Computed values

Task: estimate the HSE06 at r2SCAN's lattice result for a complex of a Ta-on-Hf substitution and an interstitial H atom in HfO₂ [Pca2₁] (charge -3, C1 symmetry, local vibrational mode: the 2nd highest of 3).
Answer: harmonic wavenumber 1325 cm-1

Task: estimate the RPBE on r2SCAN geometries result for Ta on Zr's site in amorphous Cu50Zr50 (mean over sites) (remark: not checked against measurements; a learned potential made the glass; only 1 site gave a value).
Answer: substitution energy (against bulk Ta and bulk Zr) 0.70 eV

Task: estimate the optB88-vdW on rev-vdW-DF2 geometries result for an ordered monolayer of the phosphonic acid C12H27O3P (R-PO(OH)2 → RPO3H* + H*, R = dodecyl, H* on a surface anion) on bare tetragonal SrTiO3(001), TiO2-ended (remark: not checked against measurements; a small difference, which magnifies errors; at one density or more, a proton has passed between the heads, so the equation gives their average form).
Answer: reaction energy per added molecule (on going from 3.30 to 4.95 per nm², negative if favourable) -2.7 eV

Task: estimate the ωB97M-V/C-PCM//B3LYP-D4 result for breaking of the SiH(OH)-SiH₂ Si-Si bond of the cyclic cluster SiH(OH)(SiH₂)₅ by OH⁻ in water (amorphous silicon modelled as a ring cluster) (3 further explicit waters, etchant at 1 mol/L, associative path) (remark: this method missed its lab check).
Answer: Gibbs energy barrier at 25 °C (largest rise from the reactants or any minimum reached first) 47.1 kJ/mol and log10 of the Eyring rate per bond in s⁻¹ (25 °C, 1 mol/L of etchant) 4.5

Task: estimate the r2SCAN with HSE06 band edges result for interstitial Al in MgZn3Se4 [P-43m] (an ordered alloy, with the pure elements as reservoirs) (remark: a lower state may be missing; an unsure finite-size correction; not checked against measurements).
Answer: formation energy with Fermi level in mid gap 1.92 eV and most stable charge with Fermi level in mid gap 3 e

Task: estimate the RPBE//r2SCAN+rVV10 result for the ligand transfer O* + SOCl2 → O-SOCl* + Cl*, which hands Cl to a top La atom (originally bonded to 6 O) on bare hexagonal La2O3(0001) (1.20 nm² cell) (remark: not checked against measurements; the ligand ends on another atom).
Answer: reaction energy (from the separated reactants to the product, at the best site found) -1.48 eV

Task: estimate the RPBE result for the vacancy left by removing one Si atom from the Si-terminated (10-11) surface of C40 NbSi₂ (top atoms shifted to the lowest form found in the cut's own cell) (remark: not checked against measurements; its lowest form is 2 × Si vacancy plus Si adatom; this form of the face wouldn't be stable in equilibrium).
Answer: effective formation energy (against the bulk, stoichiometric crystal at 300 °C) 0.31 eV

Task: estimate the ωB97M-V/SMD//B3LYP-D4 result for the Si-Si bond of Si(OH)-Si at a corner of an H-terminated ten-atom silicon cluster (a (111) surface model), oxidized by H₂O₂ in the presence of NH₃ in water (3 further explicit waters, etchant at 1 mol/L, its parts already together, multistep oxidation) (remark: this method missed its lab check; rough, as its top isn't a saddle).
Answer: gas-phase electronic part of the Gibbs energy barrier at 25 °C 28.0 kJ/mol, continuum solvation part of the Gibbs energy barrier at 25 °C -31.5 kJ/mol, zero-point part of the Gibbs energy barrier at 25 °C 5.8 kJ/mol, thermal enthalpy part of the Gibbs energy barrier at 25 °C 1.4 kJ/mol and entropic (-TΔS) part of the Gibbs energy barrier at 25 °C 55.6 kJ/mol

Q: What does DFT-HSE06 give for interstitial H in amorphous In-Sb oxide (In:Sb = 5:1) (remark: a learned potential made the glass; not checked against measurements; the RPA puts such levels lower in energy; some of its traps are shallow in r2SCAN, and may ionise in a larger cell)?
A: The standard deviation over sites of the transition level (+1/-1) is 0.16 eV and the standard deviation over sites of the transition level (+1/-1, after any downhill hop at each charge) is 0.19 eV.

Task: estimate the HISS result for V_O–2F complex near the interface of a-HfO₂ on a-SiO₂ (2.0 Å into the amorphous HfO2 from interface 1) (remark: one site in one model; a nearby site is lower; a lower state of another sort isn't counted; not checked against measurements).
Answer: binding energy (positive if bound) relative to 2 free F atoms (charge +1 before and after) 8.97 eV

Task: estimate the harmonic transition-state theory on RPBE//rev-vdW-DF2 result for the reaction CH2C(O)CHCCH* → CH2C(O)CHCC* + H* on Al-terminated NiAl(100).
Answer: log10 of the forward rate constant in s⁻¹ (200 °C) -0.1, log10 of the forward rate constant in s⁻¹ (300 °C) 2.3, log10 of the forward rate constant in s⁻¹ (400 °C) 3.9 and log10 of the backward rate constant in s⁻¹ (300 °C, per site at unit coverages) 5.5

Q: What does BEEF-vdW + harmonic transition-state theory on rescaled rev-vdW-DF2 geometries and vibrations give for outward F diffusion at Rh(110) (1.6 F atoms/nm², from its most stable site up to 2.15 Å deep to that on the surface) (remark: not checked against measurements; a host atom moved far off its site; the saddle leads to a state with a displaced host atom)?
A: The log10 of the rate constant in s⁻¹ (200 °C) is 9.6, the log10 of the rate constant in s⁻¹ (300 °C) is 10.2 and the log10 of the rate constant in s⁻¹ (400 °C) is 10.6.

Task: estimate the RPBE//rev-vdW-DF2 result for CH₃CH(CH₃)OH* → CH₃C(CH₃)OH* + H* on ethylbenzene-precovered Ru(0001) (1.3 molecules/nm²) (1.59 nm² cell, PhEt: ethylbenzene) (remark: any barrier to entering the layer is left out).
Answer: energy of the transition state relative to the gas-phase reactant 1.30 eV

Task: estimate the LC-ωPBE-D3(BJ)/SMD//B3LYP-D4 result for aqueous H₂O₂/HF oxidation of the Si-H bond, with Si(SiH₃)₂(OH)-H as a cluster model of silicon (3 further explicit waters, etchant at 1 mol/L, its parts already together, multistep oxidation) (remark: this method missed its lab check; the change with temperature is unreliable).
Answer: log10 of the Eyring rate per bond in s⁻¹ (80 °C, 1 mol/L of preassociated etchant) -7.4

Q: What does ωB97M-V/SMD//B3LYP-D4 give for the first transition state in the aqueous cleavage of the Si-O bond of Si(OH)2F-OSi(OH)3 (a cluster model of SiO2) by water (4 further explicit waters, in pure water, associative path; at this point: Si-O forms)?
A: The Si-O Wiberg bond order (bond to the leaving group) is 0.71, the intrinsic atomic orbital charge on the central Si is 1.97 e, the intrinsic atomic orbital charge on the leaving O is -1.02 e and the Si-O Wiberg bond order (forming bond) is 0.22.

Q: What does DFT-r2SCAN give for vanadium diffusion by exchange with a vacancy in RuSi [Pm-3m] (on Ru's site, paired with a vacancy of Ru)?
A: The Bader charge of V (at the transition state) is 0.72 e, the magnetic moment of V (at the transition state) is 0 μB, the relaxation volume (at the transition state) is 1.9 Å³, the shortest V-Si distance (at the transition state) is 2.44 Å and the shortest V-Ru distance (at the transition state) is 2.94 Å.

Task: estimate the HISS result for a near-interfacial Si DB (three back bonds to C) with added O in model 3 of a stack of SiO₂ on {0001}-oriented 4H-SiC (0.7 Å into the 4H-SiC from interface 1, the Si face, (0001), of 4H-SiC against SiO2) (remark: one site in one model; the site was built around H, so may be tight; a lower structure may be missing; the passivant also bonds to other atoms; the defect moves or rebonds away from this site; not checked against measurements).
Answer: binding energy (positive if bound) relative to a free O atom (charge +1 before and after) 3.19 eV and binding energy (positive if bound) relative to a free O atom (Fermi level at the VBM of 4H-SiC) 3.19 eV

Task: estimate the HSE06 ΔSCF on r2SCAN+rVV10 geometries result for a C atom (bonded to H, O and 2 C) of intact adsorbed iPrOH on clean GaAs(110) surface (coverage 0.74 per nm²) (remark: its lab check passed, but had no case like this).
Answer: core-level C 1s binding energy (from the vacuum level of the adsorbate-free surface, calibrated to one measured line) 292.06 eV

Q: What does LAK on r2SCAN geometries give for a Ga atom (neighbours O at 1.83, 1.86, 1.87 and 1.90 Å; nearest metal In at 3.12 Å; 5.82 Å from the defect) at an O vacancy holding one H (charge 0; as H on metal; the missing O was bonded to 1 In and 2 Ga; nearest metals Ga at 1.8 Å, In at 2.1 Å, Ga at 2.8 Å, In at 3.5 Å and Ga at 3.7 Å) in indium gallium oxide (amorphous, 1 In per 1 Ga) (remark: a learned potential made the glass; it may ionize in a larger cell; this form is never the stable one in HSE06)?
A: The net s spin on the atom (in its PAW sphere) is 0.005 electrons, the net p spin on the atom (in its PAW sphere) is 0.003 electrons and the net d spin on the atom (in its PAW sphere) is 0.000 electrons.

Task: estimate the HSE06-D3(BJ)//r2SCAN+rVV10 result for the reaction O-MoCl4* + H2O2 → O-MoCl3(OOH)* + HCl (co-reactant's ligand exchange; following O-H* + MoCl5 → O-MoCl4* + HCl; the grafted Mo is bonded to one O of the surface) on α-cristobalite SiO2(101) with 4.9 single silanols per nm² (1.63 nm² cell) (remark: not checked against measurements; other bonds change too).
Answer: reaction energy (from the separated reactants to the separated products) 0.17 eV, reaction energy (from the separated reactants to the adsorbed products, before desorption) -0.25 eV and desorption energy of the gaseous product 0.42 eV

Q: What does B3LYP-D4/C-PCM give for the first transition state for cleavage of the Mo–O bond in the MoO₃ cluster model MoO₂(OH)-OMoO₂OH by HF₂⁻ in aqueous solution (1 further explicit water, etchant at 1 mol/L, a path on which the metal first binds the new group; at this point: Mo-F forms and H transfer)?
A: The Mo-O distance (bond to the leaving group) is 1.886 Å, the magnitude of the imaginary frequency is 50 cm-1, the Mo-F distance (forming bond) is 2.403 Å and the angle between the forming bond and the bond to the leaving group is 78 degrees.

Task: estimate the HSE06-D3(BJ)//r2SCAN+rVV10 with a CCSD(T) cluster correction result for the etch step (*N)2(*NH)Si(OH) + HF(g) + NH3(g) → (*N)2(*NH)SiF + H2O(g) + NH3(g) (HF replacing OH, with NH3 as the proton's relay) on β-Si₃N₄(0001) surface with 6.0 OH groups and 6.0 NH groups per nm² (1.50 nm² cell) (remark: not checked against measurements; a proton is already shared or passed in the adsorbed state; the surface is metastable, as it has a lower form).
Answer: co-adsorption energy of both molecules before reaction (negative if bound) -1.24 eV

Q: What does r2SCAN with half a core hole give for the O atom (of those within 4 Å) whose 1s level changes most at an O vacancy (charge 0) in amorphous InGaZnO4 (cooled at 270 K/ps) (remark: such values missed their lab check; a learned potential made the glass; some sites may ionize in a larger cell; some sites aren't minima in HSE06; some sites include a lasting rearrangement of the glass)?
A: The onset of the O K-edge absorption (where the cross-section reaches 0.25 Mb, with 1 eV broadening, calibrated to ZnO's measured peak, mean over 32 sites) is 531.51 eV, the onset of the O K-edge absorption (where the cross-section reaches 0.25 Mb, with 1 eV broadening, calibrated to ZnO's measured peak, lowest of 32 sites) is 530.24 eV, the onset of the O K-edge absorption (where the cross-section reaches 0.25 Mb, with 1 eV broadening, calibrated to ZnO's measured peak, highest of 32 sites) is 533.28 eV, the scatter (1σ) of the onset of the O K-edge absorption (over 32 sites) is 0.68 eV, the onset of the O K-edge absorption (where the cross-section reaches 0.25 Mb, with 1 eV broadening, calibrated to ZnO's measured peak, mean over the 3 sites where it's bonded to 2 Ga and 1 Zn) is 532.53 eV and the onset of the O K-edge absorption (where the cross-section reaches 0.25 Mb, with 1 eV broadening, calibrated to ZnO's measured peak, mean over the 3 sites where it's bonded to 2 In, 1 Ga and 1 Zn) is 531.28 eV.

Task: estimate the DFT-r2SCAN result for an O atom (bonded to 2 In and 2 Zn; 3.22 Å from the defect) at an O vacancy holding one H (charge +1; as H on metal; the missing O was bonded to 1 In, 1 Ga and 1 Zn; nearest metals Ga at 1.7 Å, Zn at 1.8 Å, In at 2.3 Å, Zn at 3.4 Å and In at 3.5 Å) in non-crystalline In–Ga–Zn oxide with [In]:[Ga]:[Zn] = 5:1:3 (remark: not checked against measurements; a learned potential made the glass; without the cell's charged background, about 0.2 eV higher per unit of positive charge; with the core hole its sign may differ).
Answer: initial-state O 1s binding-energy shift (relative to its element's mean in the defect-free film) -0.10 eV and initial-state O 1s binding-energy shift (relative to the same atom without the defect) 0.17 eV